Formula  System  Functional  Remark  Result
nitrided SiO2 on Si(001)  Si atom (bonded to 1 F at 1.61 Å and 3 Si at 2.33 to 2.37 Å; bonded to the added F; 0.6 Å into the Si from the interface) at a Si dangling bond (backed by three Si, a model of the Pb1 centre) with added F (charge 0; at the interface) in a stack  r2SCAN ΔSCF on HSE06 geometries  atoms' shifts narrowly missed their lab check; one small model of the interface; the frozen core made Si's shifts 12% too large in test molecules  silicon 2p core-electron binding energy relative to its average inside the Si with the defect absent 1.17 eV
SiO₂ on polar 4H-SiC surfaces  Si atom (bonded to 3 C at 1.85 to 1.88 Å and 1 P at 2.18 Å; bonded to the added P; 1.4 Å into the 4H-SiC from the interface at the C face (000-1) of 4H-SiC) at a C dangling bond (backed by three Si) with P in place of the C (charge 0; 0.3 Å into the 4H-SiC from the interface at the C face (000-1) of 4H-SiC) in a stack  r2SCAN ΔSCF on HSE06 geometries  atoms' shifts narrowly missed their lab check; one small model of the interface; the frozen core made Si's shifts 12% too large in test molecules  Si 2p core-level shift relative to the same atom in the defect-free structure -0.13 eV
hafnon (hafnium(IV) silicate)  Si-vacancy pair (Si(Hf)–Va(O)), charge 0, atom: Si with 5 O at 1.71 to 1.92 Å and 1 Si at 2.54 Å, part of the defect  PBEsol ΔSCF on r2SCAN geometries  such values missed their lab check; the frozen core may make Si's shifts 10 to 20% too large  Si 2p BE shift vs. pristine crystal 1.89 eV